DFT results

r²SCAN predicts that a dilute Y solute in TiRe (space group Pm-3m) (remark: it replaces Re) has a ΔH_sol at saturation of 2.17 eV, a ΔV of 11.1 Å³ per solute atom and a maximum binding energy between the solute and a neighbouring vacancy of 0.22 eV.